Calculated properties

Formula & Symmetry & System & Functional & Remark & Adsorption energy per O atom (against ½ O2, negative if bound, without zero-point energy) [eV] \\
\hline
Au & Fm-3m & free-standing 1.19 nm thick (111) film, 5 atomic layers, with 6.8 O atoms/nm² adsorbed in an ordered layer on the top face & RPBE on rescaled r2SCAN geometries & not checked against measurements; partly reconstructed from the ideal cut & 0.45 \\